DFT-r2SCAN predicts that ScNiSi3 (Cmmm, #65) has a bulk modulus B0 of 135 GPa.
DFT-r2SCAN gives AgMg2GaTe4 (I-42m, #121) a bulk modulus B0 of 41 GPa.